* GaAl4AsSb4(010) surface (P1, triclinic), 8.7 Å film: r2SCAN mean distance to the nearest neighbour 2.569 Å, distance between the film's outermost nuclei 7.141 Å, shortest distance between two atoms 2.422 Å
* SnSSe, F_S in a sheet, 14.3% F: LDA (remark: doubtful) work function 5.60 eV
* In4P3As (R3m, rhombohedral), Sn_In (site 3 of 4), 1 in 16: PET-OMat-S (machine-learned potential) substitution energy 0.54 eV
* CuCdHf2O6 (R3): PBEsol (remark: doubtful) density of states within about 0.4 eV of the Fermi level 0.276 states/eV per atom, spin polarisation near the Fermi level -86.06 %, largest spin moment on one atom 0.624 μB
* InAlPSb (P3m1, trigonal): PBE volume 28.2 Å³ per atom
* InAlPAs (R3m), (11-20) surface, 10.3 Å film: r2SCAN calculated smallest direct gap 1.467 eV
* wurtzite InSb(10-10) surface, 4.0 Å film: PBEsol ionization energy 4.85 eV; vs experiment: InSb (F-43m): ionisation energy = 4.77 eV (photothreshold)
* cubic K2SiF6(110) surface, 5.7 Å film: PBEsol surface energy 0.18 J/m²
* In5P2As3 (R3m, rhombohedral): PET-MAD-S 1.6 (machine-learned potential) bulk modulus 59 GPa
* Al2GaB3P6 (Cm): r2SCAN (remark: doubtful: it includes the strain energy of another functional's geometry) formation energy -0.27 eV per atom
* ZrTiO4 (Pnc2, orthorhombic), Zr_Ti×, 24-atom cell: PBEsol mean outward shift of the defect site's first shell of neighbours 0.129 Å, largest shift of a host atom 0.166 Å
* HfTa2C3 (Immm, orthorhombic): r2SCAN volume 11.5 Å³ per atom